Q: What does r2SCAN meta-GGA give for monoclinic ordered Cs2Rb2Zn0.5Hg0.5Bi2 [C2/m, No. 12]?
A: The Cs2Rb2HgBi2–Cs2Rb2ZnBi2 mixing energy (R-3m endmembers as reference) is 0.756 meV/atom.